Simulation summary

Compound & System & Method & Remark & ¹¹⁵In quadrupolar coupling constant C_Q [MHz] & Asymmetry ηQ of the quadrupole coupling tensor \\
\hline
InGaZnO₄ with an amorphous structure & In atom (neighbours O at 2.11, 2.15, 2.21 and 2.37 Å; H at 1.73 Å; nearest metal Zn at 3.06 Å; 1.73 Å from the defect) at interstitial H (charge -1; as H on metal; nearest metals In at 1.7 Å, Ga at 2.4 Å, In at 2.6 Å, In at 3.1 Å and In at 3.2 Å) & r2SCAN & such values missed their lab check, which had only other elements; a learned potential made the glass; usually not the lowest form at this charge & -340 & 0.60 \\